* In7P4As3 (space group Cm, no. 8), Hg at the In position (Hg_In) (site 3 of 7), x_Hg = 7.14%: DFT-r2SCAN cell length a 18.53 Å, unit-cell edge length b 4.232 Å, lattice parameter c 10.34 Å, average bond length at the dopant site (4 nearest neighbors) 2.594 Å, ΔV/V (per-atom volumes) -0.203 %
* wurtzite aluminum arsenide: DFT-r2SCAN cell length a 4.005 Å, lattice parameter c 6.588 Å, calculated density 3.699 g/cc, nearest-neighbor distance averaged over all atoms 2.456 Å, average bond length from As to its 4 closest atoms 2.458 Å; vs observed: AlAs (cubic, F-43m): density 3.76 g/cm³ (300 K)
* TiCo6P4 (space group P-6m2, no. 187): DFT-r2SCAN cell length a 6.429 Å, lattice parameter c 3.370 Å
* MgZn6Se5Te2 (space group R3m, no. 160): DFT-r2SCAN cell length a 4.121 Å, lattice parameter c 71.11 Å